Relaxed structures from a DFT study of a neutral S atom on Si's site in clean Si(001)-2×1, strained by +3.0% in its plane

They can include metastable forms and reference structures, such as a clean host or a free molecule. Learned potentials proposed many of the starting structures, and made any amorphous part.

A slab (H32SSi223), relaxed in r2SCAN+rVV10 with the first 64 atoms held:
256
Lattice="15.836 0 0 0 15.836 0 0 0 30" pbc="T T F"
H 1.154 1.98 6
H 2.805 1.98 6
H 5.113 1.98 6
H 6.764 1.98 6
H 9.072 1.98 6
H 10.723 1.98 6
H 13.031 1.98 6
H 14.682 1.98 6
H 1.154 5.939 6
H 2.805 5.939 6
H 5.113 5.939 6
H 6.764 5.939 6
H 9.072 5.939 6
H 10.723 5.939 6
H 13.031 5.939 6
H 14.682 5.939 6
H 1.154 9.898 6
H 2.805 9.898 6
H 5.113 9.898 6
H 6.764 9.898 6
H 9.072 9.898 6
H 10.723 9.898 6
H 13.031 9.898 6
H 14.682 9.898 6
H 1.154 13.857 6
H 2.805 13.857 6
H 5.113 13.857 6
H 6.764 13.857 6
H 9.072 13.857 6
H 10.723 13.857 6
H 13.031 13.857 6
H 14.682 13.857 6
Si 0 1.98 6.942
Si 3.959 1.98 6.942
Si 7.918 1.98 6.942
Si 11.877 1.98 6.942
Si 0 5.939 6.942
Si 3.959 5.939 6.942
Si 7.918 5.939 6.942
Si 11.877 5.939 6.942
Si 0 9.898 6.942
Si 3.959 9.898 6.942
Si 7.918 9.898 6.942
Si 11.877 9.898 6.942
Si 0 13.857 6.942
Si 3.959 13.857 6.942
Si 7.918 13.857 6.942
Si 11.877 13.857 6.942
Si 0 0 8.273
Si 3.959 0 8.273
Si 7.918 0 8.273
Si 11.877 0 8.273
Si 0 3.959 8.273
Si 3.959 3.959 8.273
Si 7.918 3.959 8.273
Si 11.877 3.959 8.273
Si 0 7.918 8.273
Si 3.959 7.918 8.273
Si 7.918 7.918 8.273
Si 11.877 7.918 8.273
Si 0 11.877 8.273
Si 3.959 11.877 8.273
Si 7.918 11.877 8.273
Si 11.877 11.877 8.273
Si 1.98 0 9.596
Si 5.938 -0.001 9.604
Si 9.897 -0.001 9.597
Si 13.857 -0.001 9.605
Si 1.98 3.958 9.596
Si 5.938 3.958 9.604
Si 9.897 3.958 9.597
Si 13.857 3.958 9.605
Si 1.979 7.918 9.597
Si 5.938 7.919 9.604
Si 9.897 7.919 9.597
Si 13.857 7.919 9.605
Si 1.98 11.877 9.596
Si 5.938 11.878 9.604
Si 9.897 11.878 9.597
Si 13.858 11.879 9.605
Si 1.979 1.978 10.921
Si 5.937 1.979 10.935
Si 9.897 1.978 10.922
Si 13.857 1.977 10.935
Si 1.979 5.938 10.92
Si 5.937 5.938 10.934
Si 9.897 5.938 10.921
Si 13.857 5.938 10.935
Si 1.979 9.898 10.921
Si 5.937 9.899 10.935
Si 9.897 9.899 10.922
Si 13.857 9.9 10.936
Si 1.981 13.857 10.921
Si 5.937 13.857 10.937
Si 9.896 13.856 10.924
Si 13.86 13.857 10.94
Si 0.01 1.977 12.256
Si 3.949 1.977 12.256
Si 7.924 1.977 12.255
Si 11.869 1.976 12.255
Si 0.01 5.938 12.256
Si 3.95 5.939 12.255
Si 7.925 5.938 12.254
Si 11.869 5.938 12.255
Si 0.01 9.9 12.257
Si 3.949 9.899 12.256
Si 7.924 9.9 12.255
Si 11.869 9.902 12.256
Si 0.016 13.856 12.261
Si 3.949 13.857 12.259
Si 7.922 13.856 12.259
Si 11.87 13.857 12.257
Si 0.02 0.001 13.589
Si 3.948 0 13.589
Si 7.926 0 13.588
Si 0.01 3.956 13.583
Si 3.942 3.958 13.581
Si 7.926 3.957 13.581
Si 11.865 3.956 13.579
Si 0.015 7.919 13.581
Si 3.948 7.919 13.583
Si 7.93 7.919 13.58
Si 11.87 7.92 13.579
Si 0.016 11.876 13.591
Si 3.943 11.878 13.588
Si 7.923 11.877 13.589
Si 11.866 11.881 13.587
Si 11.867 15.834 13.587
Si 5.936 -0.001 14.894
Si 1.976 3.957 14.939
Si 5.932 3.956 14.881
Si 9.896 3.954 14.93
Si 13.854 3.954 14.883
Si 1.982 7.919 14.939
Si 5.94 7.921 14.882
Si 9.901 7.922 14.928
Si 13.862 7.92 14.881
Si 5.929 11.878 14.892
Si 9.893 11.884 14.938
Si 13.859 11.882 14.888
Si 9.895 15.833 14.94
Si 13.863 15.832 14.885
Si 1.987 0.003 14.953
Si 1.983 11.873 14.953
Si 5.933 1.984 16.208
Si 13.86 1.973 16.197
Si 5.938 5.938 16.191
Si 13.856 5.938 16.192
Si 5.933 9.895 16.207
Si 13.866 9.9 16.196
Si 5.931 13.856 16.214
Si 13.856 13.859 16.211
Si 1.983 1.989 16.296
Si 9.899 1.977 16.275
Si 1.97 5.938 16.273
Si 9.908 5.938 16.258
Si 1.985 9.887 16.296
Si 9.906 9.901 16.268
Si 1.976 13.857 16.29
Si 9.887 13.859 16.287
Si 7.887 5.935 17.537
Si 4.008 1.988 17.596
Si 7.873 1.968 17.564
Si 11.921 1.968 17.559
Si 15.791 1.976 17.574
Si 3.996 5.939 17.551
Si 11.92 5.939 17.556
Si 15.788 5.937 17.565
Si 4.008 9.887 17.599
Si 7.882 9.917 17.552
Si 11.928 9.906 17.553
Si 15.797 9.894 17.577
Si 3.994 13.856 17.582
Si 7.864 13.858 17.585
Si 11.91 13.86 17.569
Si 15.793 13.858 17.583
Si 7.905 7.92 18.844
Si 3.984 0.003 18.913
Si 7.835 0.005 18.914
Si 11.898 -0.001 18.901
Si 15.765 0.003 18.913
Si 4.013 3.999 18.918
Si 7.923 3.963 18.867
Si 11.956 3.951 18.868
Si 15.785 3.96 18.891
Si 3.992 7.877 18.923
Si 11.94 7.928 18.868
Si 15.763 7.908 18.9
Si 4.014 11.875 18.913
Si 7.877 11.873 18.91
Si 11.933 11.878 18.888
Si 15.79 11.873 18.906
Si 1.956 0.009 20.133
Si 9.945 3.933 20.088
Si 1.974 3.972 20.113
Si 1.945 7.901 20.131
Si 9.913 7.946 20.068
Si 1.986 11.868 20.125
Si 9.917 11.88 20.114
Si 9.862 15.833 20.119
Si 13.819 0.002 20.345
Si 6.007 3.948 20.294
Si 13.861 3.967 20.336
Si 5.991 7.937 20.273
Si 13.832 7.911 20.348
Si 5.945 11.857 20.348
Si 13.856 11.871 20.336
Si 5.895 0.022 20.36
Si 9.976 5.948 21.285
Si 1.981 1.995 21.4
Si 9.879 1.975 21.406
Si 1.849 5.928 21.412
Si 1.941 9.887 21.399
Si 9.885 9.899 21.388
Si 1.979 13.858 21.418
Si 9.881 13.855 21.404
S 6.162 5.962 21.577
Si 13.807 1.991 21.706
Si 13.809 5.934 21.733
Si 5.929 9.861 21.747
Si 13.816 9.894 21.716
Si 5.941 13.849 21.733
Si 13.811 13.851 21.707
Si 5.908 2.023 21.772
Si 8.181 6.051 22.771
Si 8.02 1.862 22.92
Si 0.091 1.992 22.854
Si 11.715 2.08 22.928
Si 11.713 5.858 22.895
Si 0.076 9.793 22.907
Si 8.041 9.801 22.9
Si 3.786 9.901 22.906
Si 11.715 9.985 22.921
Si 3.837 13.747 22.918
Si 11.722 13.766 22.922
Si 0.079 13.886 22.885
Si 8.038 13.944 22.923
Si 3.777 2.104 22.954
Si 0.043 6.039 22.952
Si 3.412 5.691 23.171
Si 8.88 3.936 23.527
Si 10.852 0.004 23.598
Si 10.811 7.915 23.563
Si 0.983 11.838 23.604
Si 8.9 11.871 23.6
Si 2.813 7.879 23.705
Si 3.092 15.828 23.707
Si 0.964 4.008 23.766
Si 0.814 0.025 23.936
Si 3.206 11.829 24.19
Si 11.089 3.987 24.26
Si 0.587 7.941 24.309
Si 8.556 7.896 24.26
Si 11.125 11.873 24.274
Si 8.625 15.827 24.292
Si 3.171 3.831 24.568

A slab (H32SSi223), relaxed in r2SCAN+rVV10 with the first 64 atoms held:
256
Lattice="15.836 0 0 0 15.836 0 0 0 30" pbc="T T F"
H 1.154 1.98 6
H 2.805 1.98 6
H 5.113 1.98 6
H 6.764 1.98 6
H 9.072 1.98 6
H 10.723 1.98 6
H 13.031 1.98 6
H 14.682 1.98 6
H 1.154 5.939 6
H 2.805 5.939 6
H 5.113 5.939 6
H 6.764 5.939 6
H 9.072 5.939 6
H 10.723 5.939 6
H 13.031 5.939 6
H 14.682 5.939 6
H 1.154 9.898 6
H 2.805 9.898 6
H 5.113 9.898 6
H 6.764 9.898 6
H 9.072 9.898 6
H 10.723 9.898 6
H 13.031 9.898 6
H 14.682 9.898 6
H 1.154 13.857 6
H 2.805 13.857 6
H 5.113 13.857 6
H 6.764 13.857 6
H 9.072 13.857 6
H 10.723 13.857 6
H 13.031 13.857 6
H 14.682 13.857 6
Si 0 1.98 6.942
Si 3.959 1.98 6.942
Si 7.918 1.98 6.942
Si 11.877 1.98 6.942
Si 0 5.939 6.942
Si 3.959 5.939 6.942
Si 7.918 5.939 6.942
Si 11.877 5.939 6.942
Si 0 9.898 6.942
Si 3.959 9.898 6.942
Si 7.918 9.898 6.942
Si 11.877 9.898 6.942
Si 0 13.857 6.942
Si 3.959 13.857 6.942
Si 7.918 13.857 6.942
Si 11.877 13.857 6.942
Si 0 0 8.273
Si 3.959 0 8.273
Si 7.918 0 8.273
Si 11.877 0 8.273
Si 0 3.959 8.273
Si 3.959 3.959 8.273
Si 7.918 3.959 8.273
Si 11.877 3.959 8.273
Si 0 7.918 8.273
Si 3.959 7.918 8.273
Si 7.918 7.918 8.273
Si 11.877 7.918 8.273
Si 0 11.877 8.273
Si 3.959 11.877 8.273
Si 7.918 11.877 8.273
Si 11.877 11.877 8.273
Si 1.98 -0.001 9.597
Si 5.939 -0.001 9.604
Si 9.897 0 9.596
Si 13.856 -0.001 9.605
Si 1.98 3.958 9.597
Si 5.939 3.958 9.604
Si 9.897 3.958 9.596
Si 13.856 3.958 9.605
Si 1.98 7.919 9.597
Si 5.939 7.919 9.604
Si 9.898 7.919 9.597
Si 13.856 7.919 9.605
Si 1.98 11.878 9.597
Si 5.939 11.878 9.604
Si 9.897 11.878 9.596
Si 13.856 11.879 9.605
Si 1.98 1.978 10.922
Si 5.94 1.978 10.935
Si 9.898 1.978 10.921
Si 13.856 1.978 10.936
Si 1.979 5.938 10.921
Si 5.939 5.938 10.934
Si 9.898 5.938 10.92
Si 13.856 5.938 10.935
Si 1.979 9.899 10.921
Si 5.939 9.899 10.935
Si 9.897 9.898 10.921
Si 13.856 9.899 10.936
Si 1.981 13.856 10.923
Si 5.94 13.857 10.937
Si 9.896 13.857 10.921
Si 13.854 13.857 10.94
Si 0.008 1.976 12.256
Si 3.952 1.978 12.256
Si 7.927 1.977 12.256
Si 11.867 1.977 12.256
Si 0.008 5.938 12.255
Si 3.952 5.939 12.255
Si 7.927 5.938 12.255
Si 11.867 5.938 12.256
Si 0.008 9.901 12.256
Si 3.952 9.901 12.255
Si 7.927 9.899 12.256
Si 11.867 9.9 12.257
Si 0.009 13.857 12.258
Si 3.953 13.857 12.259
Si 7.927 13.857 12.259
Si 11.862 13.856 12.261
Si 3.949 0 13.588
Si 7.929 0 13.589
Si 11.858 0.001 13.589
Si 0.012 3.956 13.58
Si 3.951 3.958 13.582
Si 7.935 3.957 13.581
Si 11.868 3.957 13.583
Si 0.006 7.92 13.58
Si 3.945 7.92 13.58
Si 7.929 7.919 13.583
Si 11.862 7.92 13.581
Si 0.013 11.879 13.587
Si 3.953 11.878 13.589
Si 7.934 11.877 13.587
Si 11.862 11.876 13.591
Si 0.011 15.834 13.588
Si 5.938 -0.001 14.892
Si 1.981 3.955 14.932
Si 5.945 3.956 14.88
Si 9.901 3.956 14.938
Si 13.859 3.955 14.883
Si 1.975 7.922 14.931
Si 5.935 7.922 14.88
Si 9.895 7.92 14.938
Si 13.851 7.92 14.882
Si 1.984 11.881 14.941
Si 5.947 11.879 14.891
Si 13.855 11.882 14.887
Si 1.982 15.834 14.943
Si 13.851 15.831 14.884
Si 9.89 0.002 14.951
Si 9.895 11.874 14.952
Si 5.943 1.983 16.206
Si 13.855 1.972 16.196
Si 5.94 5.939 16.188
Si 13.855 5.938 16.192
Si 5.942 9.896 16.205
Si 13.848 9.901 16.197
Si 5.944 13.856 16.212
Si 13.856 13.858 16.21
Si 1.979 1.98 16.279
Si 9.898 1.986 16.292
Si 1.968 5.938 16.261
Si 9.908 5.938 16.272
Si 1.973 9.899 16.274
Si 9.893 9.888 16.294
Si 1.985 13.858 16.288
Si 9.901 13.856 16.291
Si 3.993 5.936 17.537
Si 7.88 5.942 17.549
Si 4.006 1.972 17.569
Si 7.87 1.981 17.588
Si 11.925 1.972 17.571
Si 15.792 1.969 17.56
Si 11.924 5.936 17.567
Si 15.79 5.939 17.558
Si 4 9.916 17.558
Si 7.866 9.891 17.592
Si 11.917 9.898 17.575
Si 15.785 9.908 17.557
Si 4.009 13.856 17.579
Si 7.881 13.857 17.58
Si 11.921 13.856 17.584
Si 15.797 13.86 17.573
Si 4.04 0.003 18.908
Si 7.896 0.001 18.911
Si 11.953 0.001 18.914
Si 15.807 0.001 18.902
Si 3.962 3.971 18.876
Si 7.871 3.994 18.902
Si 11.934 3.954 18.885
Si 15.753 3.951 18.873
Si 3.984 7.912 18.853
Si 7.891 7.884 18.916
Si 11.949 7.914 18.897
Si 15.773 7.927 18.869
Si 3.995 11.876 18.909
Si 7.857 11.875 18.911
Si 11.918 11.873 18.908
Si 15.767 11.879 18.896
Si 9.926 0 20.132
Si 1.932 3.939 20.089
Si 9.906 3.956 20.096
Si 1.969 7.944 20.062
Si 9.932 7.924 20.127
Si 1.954 11.881 20.112
Si 9.884 11.874 20.121
Si 2.011 15.833 20.111
Si 5.892 3.941 20.294
Si 13.846 3.96 20.345
Si 5.906 7.94 20.285
Si 13.879 7.913 20.348
Si 5.924 11.864 20.348
Si 5.978 0.015 20.351
Si 13.892 0 20.357
Si 13.843 11.874 20.35
Si 1.913 5.953 21.291
Si 1.99 1.973 21.396
Si 9.903 1.991 21.392
Si 10.012 5.926 21.36
Si 1.989 9.898 21.38
Si 9.924 9.902 21.406
Si 1.989 13.858 21.401
Si 9.901 13.853 21.412
S 5.786 5.958 21.622
Si 13.881 1.991 21.727
Si 13.887 5.932 21.726
Si 13.877 9.889 21.724
Si 5.945 13.854 21.735
Si 13.873 13.852 21.724
Si 5.968 2.008 21.761
Si 5.947 9.871 21.751
Si 3.706 6.07 22.8
Si 3.85 1.87 22.905
Si 11.753 1.927 22.879
Si 0.155 2.082 22.924
Si 8.093 2.09 22.932
Si 0.155 5.853 22.896
Si 11.804 6.035 22.931
Si 3.829 9.796 22.899
Si 11.777 9.803 22.921
Si 8.079 9.948 22.911
Si 0.156 9.971 22.909
Si 8.047 13.741 22.92
Si 0.14 13.766 22.917
Si 3.84 13.95 22.914
Si 11.768 13.933 22.907
Si 8.428 5.716 23.085
Si 2.991 3.946 23.544
Si 1.02 0.003 23.607
Si 1.068 7.903 23.588
Si 2.975 11.873 23.603
Si 10.883 11.863 23.602
Si 8.908 15.824 23.586
Si 10.892 3.992 23.683
Si 9.023 7.914 23.656
Si 11.131 0.019 24.164
Si 0.754 11.866 24.243
Si 0.782 3.983 24.26
Si 3.322 7.91 24.291
Si 11.246 7.93 24.309
Si 8.658 11.847 24.255
Si 3.247 15.834 24.272
Si 8.673 3.849 24.501

A slab (H32SSi223), relaxed in r2SCAN+rVV10 with the first 64 atoms held:
256
Lattice="15.836 0 0 0 15.836 0 0 0 30" pbc="T T F"
H 1.154 1.98 6
H 2.805 1.98 6
H 5.113 1.98 6
H 6.764 1.98 6
H 9.072 1.98 6
H 10.723 1.98 6
H 13.031 1.98 6
H 14.682 1.98 6
H 1.154 5.939 6
H 2.805 5.939 6
H 5.113 5.939 6
H 6.764 5.939 6
H 9.072 5.939 6
H 10.723 5.939 6
H 13.031 5.939 6
H 14.682 5.939 6
H 1.154 9.898 6
H 2.805 9.898 6
H 5.113 9.898 6
H 6.764 9.898 6
H 9.072 9.898 6
H 10.723 9.898 6
H 13.031 9.898 6
H 14.682 9.898 6
H 1.154 13.857 6
H 2.805 13.857 6
H 5.113 13.857 6
H 6.764 13.857 6
H 9.072 13.857 6
H 10.723 13.857 6
H 13.031 13.857 6
H 14.682 13.857 6
Si 0 1.98 6.942
Si 3.959 1.98 6.942
Si 7.918 1.98 6.942
Si 11.877 1.98 6.942
Si 0 5.939 6.942
Si 3.959 5.939 6.942
Si 7.918 5.939 6.942
Si 11.877 5.939 6.942
Si 0 9.898 6.942
Si 3.959 9.898 6.942
Si 7.918 9.898 6.942
Si 11.877 9.898 6.942
Si 0 13.857 6.942
Si 3.959 13.857 6.942
Si 7.918 13.857 6.942
Si 11.877 13.857 6.942
Si 0 0 8.273
Si 3.959 0 8.273
Si 7.918 0 8.273
Si 11.877 0 8.273
Si 0 3.959 8.273
Si 3.959 3.959 8.273
Si 7.918 3.959 8.273
Si 11.877 3.959 8.273
Si 0 7.918 8.273
Si 3.959 7.918 8.273
Si 7.918 7.918 8.273
Si 11.877 7.918 8.273
Si 0 11.877 8.273
Si 3.959 11.877 8.273
Si 7.918 11.877 8.273
Si 11.877 11.877 8.273
Si 1.98 -0.001 9.597
Si 5.939 -0.001 9.604
Si 9.897 0 9.596
Si 13.855 -0.001 9.605
Si 1.98 3.958 9.597
Si 5.939 3.958 9.604
Si 9.897 3.958 9.596
Si 13.856 3.958 9.605
Si 1.98 7.919 9.597
Si 5.939 7.919 9.604
Si 9.898 7.919 9.597
Si 13.856 7.919 9.605
Si 1.98 11.878 9.597
Si 5.939 11.878 9.604
Si 9.897 11.877 9.596
Si 13.856 11.879 9.605
Si 1.98 1.978 10.922
Si 5.94 1.978 10.935
Si 9.898 1.978 10.92
Si 13.856 1.977 10.935
Si 1.98 5.938 10.921
Si 5.94 5.938 10.934
Si 9.898 5.938 10.92
Si 13.855 5.938 10.935
Si 1.98 9.899 10.922
Si 5.94 9.899 10.935
Si 9.898 9.898 10.921
Si 13.856 9.9 10.936
Si 1.981 13.856 10.924
Si 5.94 13.857 10.937
Si 9.896 13.857 10.921
Si 13.853 13.857 10.94
Si 0.008 1.975 12.255
Si 3.953 1.977 12.256
Si 7.928 1.977 12.256
Si 11.867 1.978 12.256
Si 0.008 5.938 12.255
Si 3.952 5.939 12.254
Si 7.927 5.938 12.255
Si 11.867 5.938 12.256
Si 0.008 9.901 12.256
Si 3.953 9.901 12.255
Si 7.927 9.899 12.256
Si 11.867 9.9 12.257
Si 0.007 13.857 12.257
Si 3.955 13.857 12.26
Si 7.928 13.857 12.259
Si 11.861 13.857 12.262
Si 3.951 0.001 13.588
Si 7.929 0 13.589
Si 11.857 0.002 13.59
Si 0.011 3.955 13.579
Si 3.951 3.958 13.581
Si 7.935 3.957 13.581
Si 11.867 3.957 13.583
Si 0.006 7.92 13.579
Si 3.947 7.92 13.58
Si 7.929 7.918 13.583
Si 11.862 7.92 13.581
Si 0.011 11.88 13.587
Si 3.954 11.877 13.589
Si 7.934 11.877 13.588
Si 11.861 11.877 13.591
Si 0.01 15.834 13.587
Si 5.941 -0.001 14.894
Si 1.981 3.954 14.931
Si 5.945 3.956 14.881
Si 9.9 3.957 14.939
Si 13.859 3.954 14.883
Si 1.976 7.922 14.928
Si 5.937 7.921 14.882
Si 9.895 7.919 14.938
Si 13.851 7.92 14.881
Si 1.984 11.884 14.938
Si 5.948 11.878 14.892
Si 13.854 11.882 14.888
Si 1.982 15.833 14.94
Si 13.85 15.831 14.885
Si 9.89 0.003 14.953
Si 9.894 11.873 14.953
Si 5.944 1.984 16.208
Si 13.853 1.972 16.198
Si 5.939 5.938 16.19
Si 13.857 5.938 16.191
Si 5.944 9.895 16.208
Si 13.847 9.9 16.197
Si 5.946 13.856 16.214
Si 13.857 13.859 16.211
Si 1.978 1.977 16.276
Si 9.894 1.989 16.296
Si 1.968 5.938 16.258
Si 9.907 5.938 16.273
Si 1.972 9.901 16.267
Si 9.892 9.887 16.296
Si 1.99 13.859 16.288
Si 9.9 13.857 16.291
Si 3.99 5.935 17.537
Si 4.004 1.967 17.564
Si 7.868 1.989 17.596
Si 11.921 1.975 17.574
Si 15.791 1.969 17.559
Si 7.881 5.94 17.551
Si 11.925 5.936 17.564
Si 15.793 5.94 17.555
Si 3.995 9.917 17.552
Si 7.869 9.888 17.598
Si 11.916 9.893 17.577
Si 15.786 9.907 17.553
Si 4.013 13.857 17.585
Si 7.883 13.857 17.582
Si 11.92 13.857 17.583
Si 15.802 13.861 17.57
Si 3.972 7.919 18.844
Si 4.042 0.004 18.914
Si 7.893 0.003 18.913
Si 11.948 0.003 18.913
Si 15.814 0 18.901
Si 3.954 3.963 18.867
Si 7.864 4 18.918
Si 11.929 3.959 18.89
Si 15.758 3.952 18.869
Si 7.885 7.877 18.923
Si 11.95 7.908 18.9
Si 15.773 7.929 18.868
Si 4 11.873 18.911
Si 7.862 11.875 18.914
Si 11.923 11.873 18.905
Si 15.78 11.879 18.888
Si 9.921 0.01 20.134
Si 1.933 3.934 20.089
Si 9.903 3.972 20.112
Si 1.964 7.946 20.068
Si 9.932 7.899 20.131
Si 1.96 11.88 20.115
Si 9.891 11.867 20.124
Si 2.015 15.832 20.119
Si 13.892 0.002 20.345
Si 5.87 3.948 20.295
Si 13.852 3.967 20.336
Si 5.885 7.937 20.272
Si 13.881 7.912 20.347
Si 5.932 11.857 20.349
Si 13.857 11.871 20.336
Si 5.982 0.023 20.36
Si 1.901 5.948 21.286
Si 1.997 1.974 21.405
Si 9.895 1.996 21.401
Si 10.031 5.927 21.412
Si 1.991 9.899 21.388
Si 9.935 9.886 21.399
Si 1.995 13.854 21.405
Si 9.898 13.858 21.418
S 5.715 5.963 21.577
Si 13.905 1.991 21.707
Si 13.905 5.934 21.733
Si 5.947 9.86 21.748
Si 13.898 9.894 21.715
Si 5.936 13.848 21.734
Si 13.902 13.851 21.708
Si 5.969 2.023 21.772
Si 3.695 6.054 22.772
Si 3.856 1.863 22.919
Si 11.784 1.996 22.856
Si 0.162 2.079 22.927
Si 0.163 5.857 22.897
Si 11.834 6.039 22.95
Si 3.835 9.802 22.901
Si 11.801 9.796 22.906
Si 8.091 9.897 22.907
Si 0.161 9.983 22.922
Si 8.04 13.746 22.917
Si 0.154 13.765 22.923
Si 3.839 13.943 22.923
Si 11.798 13.888 22.884
Si 8.099 2.105 22.955
Si 8.466 5.686 23.168
Si 2.994 3.938 23.524
Si 1.023 0.002 23.6
Si 1.065 7.913 23.566
Si 10.892 11.84 23.603
Si 2.975 11.872 23.6
Si 9.065 7.874 23.707
Si 8.784 15.827 23.707
Si 10.911 4.011 23.774
Si 11.061 0.026 23.934
Si 8.669 11.827 24.189
Si 0.788 3.985 24.261
Si 3.32 7.898 24.263
Si 11.291 7.942 24.304
Si 0.75 11.872 24.275
Si 3.252 15.828 24.29
Si 8.702 3.831 24.572
